First-principles data

* Cmc21 BaMgF4(010) on Pca21 CoAsS(120): r2SCAN+rVV10 work per unit area to separate the interface into two free surfaces 0.35 J/m2, d_min (film–substrate) 2.11 angstrom, interfacial dipole shift -0.35 eV
* orthorhombic CaBr2(010)/cubic CdTe(100) interface: r2SCAN+rVV10 with HSE06 band edges VBO (CaBr2 relative to CdTe) -2.26 eV, CBO (CaBr2 relative to CdTe) 2.34 eV
* C49 ZrSi2(010)/HfO2(010) (Pbca) contact: r2SCAN+rVV10 with HSE06 band edges (remark: this method failed a lab check: a barrier's change between two metals on one substrate) electron Schottky barrier 1.49 eV, hole Schottky barrier 4.52 eV
* Si(100) covered by Y5Si3, with Se segregated at the interface: r2SCAN with HSE06 band edges (remark: this method failed its lab check) electron Schottky barrier 0.15 eV, hole Schottky barrier 0.97 eV
* Pm-3m YbHg(110) on C2/c Y2MoO6(100): r2SCAN+rVV10 with HSE06 band edges (remark: this method failed a lab check: a barrier's change between two metals on one substrate) electron Schottky barrier 0.39 eV, hole Schottky barrier 2.94 eV
* Pu2C3-type Y2C3(100)/pyrite-type PtAs2(100) contact: r2SCAN+rVV10 with HSE06 band edges (remark: this method failed a lab check: a barrier's change between two metals on one substrate) electron Schottky barrier 0.34 eV
* indium replacing germanium or silicon at the interface of Ti5Si3(0001) on Si0.5Ge0.5(111), 1.88·10¹⁴ at./cm²: r2SCAN (remark: another sort of site lies lower; the contact is strongly strained; an idealized interface; this method failed its lab check) site energy w.r.t. the main interface site (substituting for Ge, 1st Si0.5Ge0.5 atomic layer) 0.61 eV, substitutional impurity energy on the titanium site in the bulk region of Ti5Si3, referenced to the principal interface site 0.69 eV, substitutional impurity energy on the silicon site in the bulk region of Ti5Si3, referenced to the principal interface site 1.77 eV
* Co3V on top of ZrO2: r2SCAN with HSE06 band edges (remark: a learned potential made the glass; doubtful) hole Schottky barrier 3.716 eV
* c-BN(001) covered by VCo2Ga: r2SCAN with HSE06 band edges (remark: this method failed its lab check) electron Schottky barrier 2.32 eV, hole Schottky barrier 3.46 eV
* ScPO4(100) (zircon type) covered by Y(0001): r2SCAN+rVV10 vertical distance across the interface 1.67 angstrom
* Nb3Au2 on GaN(10-10): r2SCAN specific interface energy γi 1.26 J/m2
* interface of In0.1875Al0.0625Ga0.75As with InP grown on InP(110): HSE06+SOC CBO (InP relative to In0.1875Al0.0625Ga0.75As) 0.283 eV, VBO (In0.1875Al0.0625Ga0.75As relative to InP) 0.493 eV, calculated band gap of In0.1875Al0.0625Ga0.75As 0.608 eV, calculated band gap of InP 1.384 eV